DFT results

Calculations on ordered AlP₀.₅Sb₀.₅ in P3m1, #156 (in the Ga₂PSb lattice) with DFT-r2SCAN yield a calculated band gap of 0.70 eV.
With DFT-r2SCAN, we obtain for K₂LaNb₅O₁₅ in P4/mbm, #127 ((001)-plane biaxial strain: -3.6%, cell clamped out of plane) (remark: without LO-TO splitting) a highest Γ-point phonon frequency of 1001 1/cm.
Calculations on RhCu in Pm3̄m, #221 with optB88-vdW yield a net magnetization of 0.47 μB per atom.
With DFT-r2SCAN, we obtain for ordered Mg₀.₅Hg₀.₂₅Zn₀.₂₅S in Cm, #8 an E_onset (α = 10 μm⁻¹) of 3.017 eV, a 589 nm reflectivity of 19.35 %, an index of refraction at 589 nm of 2.558, an imaginary refractive index (589 nm) of 0.168, an index of refraction at 193 nm of 2.578 and an imaginary refractive index (193 nm) of 1.536.